DFT results

gaseous AlF2(CH3); ωB97M-V//r²SCAN+rVV10 (remark: only r2SCAN+rVV10 has a lab check's verdict); dimerization energy per dimer, negative if bound -2.03 eV